| Crystal | Space group | Case | Method | Remark | Result | experiment |
|---|---|---|---|---|---|---|
| KY2CuSe4 (potassium yttrium copper selenide) | Cmcm | elements: metals | r2SCAN+rVV10 | - | lowest E_f (antisite pair) 1.95 eV | - |
| inverse spinel cobalt ferrite | P4_122 | - | r2SCAN+U | - | mass density 5.26 g/cm³; formation energy with respect to competing phases -34 meV atom⁻¹ | CoFe2O4 (inverse spinel, Fd-3m): density = 5.29 g/cm³ (298 K, X-ray density) |
| BaCu2SnS4 | I222 | - | r²SCAN | - | volume per atom 24.4 A^3/atom | - |
| intermetallic MnRh2Hg | P2_1/m | - | r²SCAN | - | formation enthalpy -0.13 eV/atom | - |
| Li1 S1 Sb1 Se1 | Pnma | - | HSE06 | - | calculated E_gap 1.97 eV | - |
| Cl2 O3 Si2 | C2 | - | r2SCAN+rVV10 | - | mass density 2.08 g/cm³; cohesive energy of the solid 5.45 eV/atom | - |
| Ag2 As1 Cu1 Se4 | I-4 | neutral silver monovacancy | r2SCAN+rVV10 | - | net magnetic moment of the vacancy supercell relative to the pristine supercell 0.00 μ_B | - |
| vanadium antimonate(011) surface | C2/c | - | r²SCAN | - | VBM depth below vacuum 6.34 eV | - |
| In2Ti4N3 (indium titanium nitride) | P-3m1 | - | r²SCAN | - | net magnetization 0.00 μB/atom | - |
| NdCu2O4 (neodymium copper oxide) | C2/c | (010) slab | r²SCAN | 4f levels left out | VBM depth below vacuum 4.56 eV | - |
| Yb2ScTaO6 (ytterbium scandium tantalum oxide) | R3 | - | DD-RSH-CAM with spin-orbit coupling | - | calculated E_gap 2.62 eV | - |
| In4Al2S9 (indium aluminum sulfide) | P2_1 | - | r2SCAN+rVV10 | - | B0 33 GPa | - |